Computed values

| Formula | Symmetry | System | Functional | Volume per atom [Å^3/atom] |
|---|---|---|---|---|
| Cd6SnSSe6 | R3m | - | MACE-MPA-0 (machine-learned potential) | 23.8 |
| Sc4Ru3Pd intermetallic | Cmmm | - | GGA-PBEsol | 16.1 |
| V8Ta intermetallic | I4/mmm | - | MACE-MPA-0 (machine-learned potential) | 13.9 |
| Mg4ZnSSe4 | P1 | -2% uniaxial strain along [001] | HSE | 24.7 |